DFT results

With HSE06 on r2SCAN+rVV10 geometries, we obtain for P42/nmc HfO2 containing 6.25 cation% Y, 3.12 cation% Ti and compensating vacancies on 1.56% of O sites (stress-free, one quasi-random Hf29Y2TiO63 cell) (remark: the same calculation in r2SCAN+rVV10 missed its lab check) an energy relative to the polar Pca21 phase of 24.0 meV per formula unit.

Calculations on tetragonal P42/nmc Hf0.5Zr0.5O2 with In and Nb substituting 12.5% and 12.5% of the cations, respectively (stress-free, one quasi-random Hf12Zr12In4Nb4O64 cell) with r2SCAN+rVV10 (remark: this method missed its lab check) yield an energy relative to the polar Pca21 phase of 36.5 meV per formula unit.

With LDA, we obtain for tetragonal P42/nmc HfO2 with Y and Ta substituting 3.12% and 3.12% of the cations, respectively (stress-free, one quasi-random Hf30YTaO64 cell) (remark: the same calculation in r2SCAN+rVV10 missed its lab check) an energy relative to the polar Pca21 phase of 60.8 meV per formula unit.

Calculations on antipolar o-Hf0.5Zr0.5O2 (Pbca) with 6.25% Gd cation substitution compensated by 1.56% vacancies on the O sublattice (stress-free, one quasi-random Hf15Zr15Gd2O63 cell) with r²SCAN (remark: not checked against measurements) yield an energy relative to the polar Pca21 phase of -8.7 meV per formula unit.

With HSE06 on r2SCAN+rVV10 geometries, we obtain for t-HfO2:Fe (P42/nmc) with 6.25% Fe on the cation sublattice and 1.56% charge-compensating V_O on the O sublattice (stress-free, one quasi-random Hf30Fe2O63 cell) (remark: the same calculation in r2SCAN+rVV10 missed its lab check; the tetragonal cell is distorted, and is tetragonal only on average) an energy relative to the polar Pca21 phase of 26.1 meV per formula unit.

With PBEsol, we obtain for the P21/c monoclinic phase of Hf0.5Zr0.5O2 with Si dopants occupying 3.12% of cation sites (stress-free, one quasi-random Zr16Hf15SiO64 cell) (remark: not checked against measurements) an energy relative to the polar Pca21 phase of -53.5 meV per formula unit.

With r²SCAN, we obtain for the antipolar Pbca phase of HfO2 with 6.25% cation-site Ta and 3.12% anion-site N substitution (stress-free, one quasi-random Hf30Ta2O62N2 cell) (remark: not checked against measurements) an energy relative to the polar Pca21 phase of -14.4 meV per formula unit.

Calculations on Sr-substituted m-phase Hf0.5Zr0.5O2 (P21/c) with a Sr cation fraction of 6.25% and a compensating O-vacancy fraction of 3.12% (stress-free, one quasi-random Hf15Zr15Sr2O62 cell) with PBEsol (remark: not checked against measurements) yield an energy relative to the polar Pca21 phase of -30.4 meV per formula unit.